First-principles data

Ni(111) (clean surface), ordered monolayer of the thiol C11H24OS (R-SH → RS* + ½ H2, R = 11-hydroxyundecyl), molecules packed at 5.5 per nm², 2 to a cell; BEEF-vdW on rev-vdW-DF2 geometries (remark: not checked against measurements); reaction energy per molecule relative to the uncoated surface and gas-phase molecules (negative = favorable) -1.90 eV; substrate workfunction (WF) before SAM deposition 5.28 eV
unfunctionalized RuO$_{2}$(110), ordered monolayer of the phosphonic acid C6H7O3P (R-PO(OH)2 → RPO3H* + H*, R = phenyl, H* on a surface anion), molecules packed at 5.1 per nm², 2 to a cell; rev-vdW-DF2 (remark: not checked against measurements; r2SCAN+rVV10's magnetism here may be an artefact; not every molecule is bonded to the surface; protons moved, so the layer isn't quite the equation's product; without spin, though the layer may be magnetic); reaction energy per molecule relative to the uncoated surface and gas-phase molecules (negative = favorable) -2.50 eV; SAM formation energy per area vs the unfunctionalized surface and gas-phase precursor (favorable when negative) -12.8 eV/nm²
Nb(110) (clean surface), ordered monolayer of the phosphonic acid C8H19O3P (R-PO(OH)2 → RPO3H* + ½ H2, R = octyl), molecules packed at 5.21 per nm², 2 to a cell; BEEF-vdW on rev-vdW-DF2 geometries (remark: not checked against measurements); reaction energy per molecule relative to the uncoated surface and gas-phase molecules (negative = favorable) -2.88 eV; substrate workfunction (WF) before SAM deposition 4.68 eV
unfunctionalized AlN(10$\bar{1}$0), ordered monolayer of the thiol C6H5F9S (R-SH → RS* + H*, R = 1H,1H,2H,2H-perfluorohexyl, H* on a surface anion), molecules packed at 3.24 per nm², 1 to a cell; r²SCAN+rVV10 on rev-vdW-DF2 geometries (remark: not checked against measurements); reaction energy per molecule relative to the uncoated surface and gas-phase molecules (negative = favorable) -3.74 eV
4H-polytype SiC(0001) with every topmost Si atom bearing one OH, ordered monolayer of the aminosilane C16H21NSi (O-H* + R-SiMe2(NMe2) → O-SiMe2R* + HNMe2, R = biphenyl-4-yl), molecules packed at 2.04 per nm², 1 to a cell; rev-vdW-DF2 (remark: not checked against measurements; on the hexagonally stacked one of this polytype's two terraces; the reference surface relaxed to a lower form); reaction energy per molecule relative to the uncoated surface and gas-phase molecules (negative = favorable) -0.69 eV; SAM formation energy per area vs the unfunctionalized surface and gas-phase precursor (favorable when negative) -1.4 eV/nm²
unfunctionalized MgO(100), ordered monolayer of the thiol C18H38S (R-SH → RS* + H*, R = octadecyl, H* on a surface anion), molecules packed at 3.79 per nm², 1 to a cell; r²SCAN+rVV10 on rev-vdW-DF2 geometries (remark: not checked against measurements; protons moved, so the layer isn't quite the equation's product); reaction energy per molecule relative to the uncoated surface and gas-phase molecules (negative = favorable) -2.01 eV
bare CoSi2(111), ending in a Si-Co-Si trilayer, ordered monolayer of the thiol C8H18S (R-SH → RS* + ½ H2, R = octyl), 5.47 molecules per nm², 2 per cell; BEEF-vdW on rev-vdW-DF2 geometries (remark: not checked against measurements); reaction energy per molecule relative to the uncoated surface and gas-phase molecules (negative = favorable) -0.57 eV; substrate workfunction (WF) before SAM deposition 5.36 eV
bare Rh(111), ordered monolayer of the carboxylic acid C12H25NO2 (R-COOH → RCOO* + ½ H2, R = 11-aminoundecyl), 4.6 molecules per nm², 2 per cell; r²SCAN+rVV10 on rev-vdW-DF2 geometries (remark: not checked against measurements); reaction energy per molecule relative to the uncoated surface and gas-phase molecules (negative = favorable) -2.01 eV; substrate workfunction (WF) before SAM deposition 5.25 eV
bare (001)-oriented monoclinic HfO$_{2}$ surface, ordered monolayer of the phosphonic acid C11H26NO3P (R-PO(OH)2 → RPO3H* + H*, R = 11-aminoundecyl, H* on a surface anion), molecules packed at 2.53 per nm², 2 to a cell; optB88-vdW on rev-vdW-DF2 geometries (remark: not checked against measurements; the surface may rebuild to a lower form; protons moved, so the layer isn't quite the equation's product; includes a rearrangement of the surface); reaction energy per molecule relative to the uncoated surface and gas-phase molecules (negative = favorable) -5.05 eV
bare Ta(110), ordered monolayer of the carboxylic acid C8H8O2 (R-COOH → RCOO* + ½ H2, R = benzyl), 4.35 molecules per nm², 2 per cell; BEEF-vdW on rev-vdW-DF2 geometries (remark: not checked against measurements; a carboxylate has bent over, and binds through its carbon too); reaction energy per molecule relative to the uncoated surface and gas-phase molecules (negative = favorable) -2.98 eV
clean rutile GeO$_{2}$(110), ordered monolayer of the alcohol C4H10O (R-OH → RO* + H*, R = butyl, H* on a surface anion), molecules packed at 4.2 per nm², 3 to a cell; BEEF-vdW on rev-vdW-DF2 geometries (remark: not checked against measurements; sensitive to the slab's thickness; protons moved, so the layer isn't quite the equation's product); reaction energy per molecule relative to the uncoated surface and gas-phase molecules (negative = favorable) -1.09 eV
bare (001)-oriented monoclinic ZrO$_{2}$ surface, ordered monolayer of the thiol C10H5F17S (R-SH → RS* + H*, R = 1H,1H,2H,2H-perfluorodecyl, H* on a surface anion), molecules packed at 2.48 per nm², 2 to a cell; optB88-vdW on rev-vdW-DF2 geometries (remark: not checked against measurements; the surface may rebuild to a lower form; includes a rearrangement of the surface); reaction energy per molecule relative to the uncoated surface and gas-phase molecules (negative = favorable) -2.70 eV